Calculated properties

Task: estimate the PBEsol result for Si: silicon with 1 B added and 3 Si removed, in charge state −1, structure 964f73.
Answer: energy from the start -0.33 eV